{"compound": "hydrogen interstitial near the interface between orthorhombic HfO2(100) and amorphous SiO2", "system": "depth of 1.8 Å in amorphous SiO2 from interface 1, 1 O neighbor(s) in charge state +1, 1 Si neighbor(s) in charge state -1", "method": "TASK", "remark": "one site in one model; the same calculation in HSE06 missed its lab check", "trap level Et(+1/-1) referenced to EV of orthorhombic HfO2 [eV]": 2.97}